Simulation summary

Compound	Case	Theory	Remark	net spin within the atom's Voronoi cell [electrons]
Si	Rh on a lattice site, charge 0, spin 1/2, about C3v symmetry, nucleus: Si with 1 Rh at 2.34 Å and 3 Si at 2.34 Å, with the most spin	r2SCAN on HSE06 geometries	sensitive to the k-mesh	0.228